First-principles data

We ran DD-PBE0 on HSE06 geometries on B on C's site next to N on C's site in 4H-SiC in P63mc (4H polytype, charge +1, spin 1/2, on the hexagonal site of C and the quasi-cubic site of C, about C1 symmetry, nucleus: Si with 3 C at 1.87 to 1.90 Å and 1 B at 2.00 Å, 2.0 Å from the atom with the most spin) (remark: the isotropic part lacks core polarization) and found that its ²⁹Si Fermi contact term is -22.5 MHz and its A_dip(²⁹Si) (A∥ = A_iso + 2A_dip) is -19.4 MHz.